{"compound": "MgCd2Se3", "space_group": "P3m1", "method": "PET-OMAD-S (machine-learned potential)", "shear modulus (Hill average) [GPa]": 13.65, "Young's modulus (Hill average) [GPa]": 37.49, "elastic constant C11 [GPa]": 72.07, "elastic constant C12 [GPa]": 40.43, "elastic constant C13 [GPa]": 35.81, "elastic constant C33 [GPa]": 75.20}